Task: estimate the ωB97X-D3(BJ) result for the entrance-channel complex of the gas-phase ReF$_{6}$ + Al(CH$_{3}$)$_{2}$Cl → ReClF$_{5}$ + Al(CH$_{3}$)$_{2}$F exchange reaction (spin-1/2 state).
Answer: Re-F internuclear distance for the bond broken in going from reactants to products 1.90 Å, Re-F MBO (bond broken on reaction) 0.76, Al-Cl internuclear distance for the bond broken in going from reactants to products 2.14 Å, Al-Cl MBO (bond broken on reaction) 1.05, d(Re–Cl) for the bond formed by the reaction 3.95 Å and MBO of the Re–Cl bond that forms in the reaction 0.04